Computed values

Within DFT-r2SCAN, MoRe4B3 (Cmcm) is found to have a R(58.4 nm) from TDDFT of 41.3 %, a R(30.4 nm) from TDDFT of 0.57 %, a 1/α at 58.4 nm (TDDFT) of 4.6 nm and a 1/α at 30.4 nm (TDDFT) of 23.3 nm.